Vanadium on the Mg site in ordered Mg$_{0.75}$Cd$_{0.25}$Te [P$\bar{4}$3m, no. 215] (atomically ordered alloy) was studied in DFT-HSE06 (remark: this method missed its lab check), where its highest stable charge equals 1 e and its lowest stable charge equals 0.00 e.
Within r2SCAN+rVV10, the band of the umbrella of CH3 bonded to Si (8 modes per cell) on α-cristobalite SiO2(101) with 4.9 Si-CH3 per nm² (slab model with a cell area of 1.6 nm²) (remark: such values missed their lab check in r2SCAN+rVV10) is found to have a harmonic wavenumber (intensity-weighted mean) of 1280 cm-1 and a harmonic wavenumber with D in place of H of 1026 cm-1.
H at an interstitial site in amorphous In-Si oxide (In:Si = 14:1 at. ratio) (average over sites) was studied in DFT-r2SCAN (remark: a learned potential made the glass; not checked against measurements; the RPA puts such levels lower in energy), where its transition level below conduction band (+1/-1, counting only the hydride at -1) equals -1.54 eV.
Within r2SCAN+rVV10, polar orthorhombic (Pca21) HfO2 with La on 6.25% of the cation sites and compensating vacancies on 1.56% of the O sites ((001) film at 0% biaxial strain, one quasi-random Hf30La2O63 cell, uniform polarization reversal with the polar and spacer layers swapping roles) is found to have a mean travel of the anions relative to the cations of 0.523 Å and an effective charge of an anion over its travel of -1.94 e.
Within DFT-PBEsol, the polar orthorhombic Pca21 phase of HfO$_2$ codoped with nitrogen on 3.12% and fluorine on 3.12% of the anion sites (uniform switching with interconversion of polar and spacer layers, Hf$_{32}$O$_{60}$N$_2$F$_2$ supercell, no external stress) (remark: not checked against measurements; another path to the same state is lower) is found to have a switching barrier of 105.5 meV per formula unit.
Within transition-state theory on rev-vdW-DF2//r2SCAN+rVV10, the etch step (*Ge)(*Si)GeCl2 → the surface without it + GeCl2(g) (GeCl2 leaving; once the site has reacted with 1 HCl) on Cl/Si$_{0.5}$Ge$_{0.5}$(100)-(2×1) at a coverage of one Cl on each dimer atom (at the Ge that starts bonded to Cl at 2.17, Cl at 2.18, Si at 2.41 and Ge at 2.45 Å, whose 2.41 Å bond breaks, whose 2.45 Å bond breaks, 1.22 nm² cell) (remark: r2SCAN+rVV10 missed its lab check on barriers; includes the strain of a crowded layer; one random arrangement of the alloy; the products lie above the transition state) is found to have a log10 of the rate constant of crossing the barrier in s⁻¹ (25 °C) of -4.7, a log10 of the rate constant of crossing the barrier in s⁻¹ (250 °C) of 3.1 and a log10 of the rate constant of crossing the barrier in s⁻¹ (600 °C) of 7.3.
Within r2SCAN+rVV10//rev-vdW-DF2, the reaction Al(CH$_3$)$_3$* → Al(CH$_3$)$_2$* + CH$_3$* on Al-terminated Al$_3$Ti(110) precovered with 3.6 CH$_3$CH(CH$_3$)O per nm² (periodic surface cell of 1.4 square nanometres) (remark: the same calculation in rev-vdW-DF2 missed its lab check on clean surfaces' barriers; the saddle has no imaginary mode on a rigid slab; the layer rearranges into a higher form than its reference, and a lower one may exist) is found to have an energy of the transition state relative to the gas-phase reactant of 0.07 eV.
Within HISS, interstitial oxygen close to the interface of m-ZrO$_2$(001) with amorphous SiO$_2$ (3.6 Å into the monoclinic ZrO2 from interface 1, bonded to 1 O + 3 Zr at charge +2, bonded to 3 Zr at charge -2, Fermi level at the VBM of monoclinic ZrO2, against O2 molecules) (remark: one site in one model; its depth differs with its charge; not checked against measurements) is found to have a formation energy (charge +2) of -2.47 eV, a formation energy (charge +1) of 0.09 eV and a formation energy (charge -1) of 4.93 eV.
the elementary step Ir(cod)(ads) → Ir(cyclo[CCH$_2$CH$_2$CHCHCH$_2$CH$_2$CH])(ads) + H(ads) on Ir(100) (cod: 1,5-cyclooctadiene) was studied in harmonic transition-state theory on optB88-vdW//rev-vdW-DF2 (remark: the same calculation in rev-vdW-DF2 missed its lab check on barriers), where its log10 of the forward rate constant in s⁻¹ (200 °C) equals 6.7, its log10 of the forward rate constant in s⁻¹ (300 °C) equals 7.7, its log10 of the forward rate constant in s⁻¹ (400 °C) equals 8.4 and its log10 of the backward rate constant in s⁻¹ (300 °C, per site at unit coverages) equals 6.6.
antipolar Pbca ZrO$_2$ co-doped with 6.25% La on the cation sublattice and 3.12% F on the anion sublattice (cell and ions relaxed to zero stress, single Zr$_{30}$La$_2$O$_{62}$F$_2$ SQS cell) was studied in DFT-r2SCAN (remark: not checked against measurements), where its energy relative to the polar Pca21 phase equals -2.5 meV per formula unit.
gaseous MoOCl(NMe2) (name: chloro(dimethylamido)oxomolybdenum) was studied in G0W0@ωB97X-D3(BJ)//ωB97X-D3(BJ) (remark: not checked against measurements; a ground state's spin is unsure), where its binding energy of occupied level 7 (counted from the highest, with levels of like energy grouped) equals 11.6 eV, its binding energy of occupied level 8 (counted from the highest, with levels of like energy grouped) equals 11.6 eV, its binding energy of occupied level 9 (counted from the highest, with levels of like energy grouped) equals 11.9 eV, its binding energy of occupied level 10 (counted from the highest, with levels of like energy grouped) equals 12.7 eV, its binding energy of occupied level 11 (counted from the highest, with levels of like energy grouped) equals 13.1 eV and its binding energy of occupied level 12 (counted from the highest, with levels of like energy grouped) equals 13.1 eV.
Within DFT-r2SCAN, an O atom (bonded to 1 In and 2 Ga; 2.71 Å from the defect) at an O vacancy holding one H (charge +1; as H on metal; the missing O was bonded to 1 In and 2 Ga; nearest metals Ga at 1.7 Å, Ga at 2.1 Å, In at 2.5 Å, Ga at 3.0 Å and Zn at 3.6 Å) in amorphous In-Ga-Zn oxide (In:Ga:Zn = 3:2:1) (remark: not checked against measurements; a learned potential made the glass; without the cell's charged background, about 0.2 eV higher per unit of positive charge; with the core hole its sign may differ) is found to have an initial-state O 1s binding-energy shift (relative to its element's mean in the defect-free film) of -0.26 eV and an initial-state O 1s binding-energy shift (relative to the same atom without the defect) of -0.13 eV.